DFT results

Formula & Symmetry & System & Theory & Result \\
\hline
Ti$_{3}$Ca$_{2}$O$_{8}$ & C2/m & (31-1) slab & band alignment (HSE06, as a correction to r²SCAN+rVV10) & HER driving force of conduction-band electrons at pH 7 from HSE06 0.87 eV; OER driving force of photogenerated holes at pH 7 from HSE06 2.32 eV; minimum HSE06 band-edge margin of the lowest-energy surface for straddling the water redox potentials at neutral pH 0.87 eV \\
VSnO$_{4}$ & Cmmm & (010) slab & r²SCAN & adsorption energy E$_{ads}$ of CO on a surface metal or metalloid cation -0.35 eV \\
α-Sn & Fd-3m & - & r²SCAN+rVV10 & total magnetic moment per atom 0.00 μ_B/atom \\
Zr$_{4}$SiN$_{2}$ & Cmcm & (130) slab & GGA-PBEsol & WF 3.62 eV \\